compound & symmetry & case & theory & remark & highest zone-center phonon frequency [cm⁻¹] \\
\hline
PbSi₃Ge₄ & P3m1, No. 156 & - & DFT-PBEsol & without LO-TO splitting & 440 \\
CaMgAsCl & R-3m, No. 166 & external pressure of 6 GPa & r2SCAN+D3(BJ) & without LO-TO splitting & 326 \\